According to r²SCAN, Cd1 O2 Sn1 [I4mm] has a theoretical bandgap energy of 0.9 eV.

At the mBJ level, Al1 Ga3 N5 P1 Sc2 [P3] (+1.5% biaxial strain in the (11-20) plane) shows a theoretical bandgap energy of 3.2 eV.

At the GGA-PBE level, Mg1 Te2 Zn1 [R3m] shows a formation energy from the elements of -0.7 eV/atom.

According to PBE+U, Ag1 Cr1 O3 Rb1 [Pnma] has a volume of 16 Å^3/atom.